DFT results

[r²SCAN+rVV10//rev-vdW-DF2] loss of one I atom from adsorbed AlH2I to the Al/Ni-terminated NiAl(110) surface, leaving AlH2* and I* (remark: the same calculation in rev-vdW-DF2 missed its lab check): activation barrier from the adsorbed reactant = 0.08 eV, energy of the transition state relative to the gas-phase reactant = -2.40 eV
[rev-vdW-DF2] loss of one H atom from adsorbed CH3CHCH to the Co/Si-terminated CoSi2(110) surface, leaving CH3CCH* and H* (remark: this method missed its lab check): activation barrier from the adsorbed reactant = 0.77 eV
[RPBE//rev-vdW-DF2] reaction AlH(Cp)* → Al(Cp)* + H* on Al-terminated RuAl(100): activation barrier from the adsorbed reactant = 0.27 eV
[r²SCAN+rVV10//rev-vdW-DF2] the reaction CH3CH* → CH3C* + H* on Al/Rh-terminated RhAl(110) (remark: the same calculation in rev-vdW-DF2 missed its lab check): activation barrier from the adsorbed reactant = 0.59 eV